{"formula": "trigonal Lu2LiKO4", "sg": "P-3m1", "xc": "HSE06", "electronic permittivity": 3.15, "lowest optical vibration at Γ [cm⁻¹]": 30, "highest vibration at Γ, with the longitudinal shift [cm⁻¹]": 917}